First-principles data

TaW2 (space group Cmcm) was studied in r²SCAN, where its colour parameter L* equals 79, its a* value equals 2, its color parameter b* equals 3 and its chroma in the CIE L*a*b* colour space equals 4. Mg3Rh5 (space group Cmmm) was studied in r²SCAN, where its Rh 4d electron count per atom (filled states) equals 8.5 and its band center ε_4d − EF of occupied Rh states equals -2.35 eV. SbOF (space group Pbca) was studied in r²SCAN+rVV10 shifted to the HSE06 gap, where its direct absorption onset at α = 1 μm⁻¹ equals 4.82 eV, its computed absorption onset energy minus bandgap equals 0.46 eV, its direct absorption onset at α = 10 μm⁻¹ equals 5.08 eV, its α_direct at λ = 589 nm equals 0.00 per μm and its theoretical maximum power conversion efficiency of a 0.5 μm thick solar cell from direct absorption equals 0.0 %. C12H13CuNO3 (space group P-1) was studied in r²SCAN+rVV10, where its computed electronic band gap equals 1.54 eV. Ag5GaAl2 (space group Immm) was studied in r²SCAN, where its σ_abs/V for a small spherical nanoparticle in water at λ = 400–700 nm equals 10 μm²/μm³ and its σ_abs/V for a small spherical nanoparticle in water at λ = 700–1350 nm equals 2.4 μm²/μm³. Within r²SCAN+rVV10, Pb2Br3Cl (space group C2/m) is found to have an effective mass of electrons at an angle of 11° to [10−1] of 0.60 m_0, an electron effective mass along the b axis of 0.62 m_0 and an effective mass of electrons at an angle of 13° to [101] of 1.6 m_0. Within r²SCAN+rVV10, C18H16N4O (space group C2/c) is found to have an effective hole mass 20° away from the [10−1] direction of 1.4 m_0, an effective hole mass 28° away from the [101] direction of 10 m_0 and a hole mass along the b-axis of 26 m_0. Within r²SCAN, Sc2Mg2InGa (space group P-6m2) is found to have an unscreened Drude ħω_p of 3.43 eV, a minimum unscreened plasma energy over polarizations of 3.32 eV, a lowest plasmon frequency of 12.89 eV, a −ε′/ε″ (633 nm) of 0.20, a solar absorptance of an opaque sample of 46 % and a T_vis of a 10 nm film of 35 %.